When a surface Mo atom (bonded to 10 Mo, and to C of the adsorbate; 0.1 Å above the adsorbate-free surface's top heavy atom) beside intact adsorbed CF3 on clean Mo(110) (at a coverage of 0.89/nm²) is calculated with PBEsol ΔSCF on r2SCAN+rVV10 geometries (remark: its lab check passed, but had no case like this), the core-level Mo 3d5/2 binding energy (from the Fermi level, calibrated to one measured line) is 227.62 eV and the core-level Mo 3d5/2 binding-energy shift (relative to the substrate's own line) is -0.27 eV.